First-principles data

formula; space group; system; theory; remark; substitution energy [eV]
GaRh3Y2Ge4; P-4m2, no. 115; lead incorporated on the gallium sublattice (Pb_Ga), 1 out of 4; r2SCAN+rVV10+SOC; doubtful: it includes the strain energy of another functional's geometry; 1.49
Ti5Al2C3; R-3m; Zn substituting for Al, 1 in 8; PBEsol; -; 0.72
Zr6CI12; R-3, no. 148; tellurium incorporated on the iodine sublattice (Te_I) (3-fold site), 1 out of 24; HSE06; doubtful: it includes the strain energy of another functional's geometry; 0.39
SrPd6Sb4; P-6m2; Y substituting for Sr, 1 in 6; PET-OMat-S (machine-learned potential); -; -0.07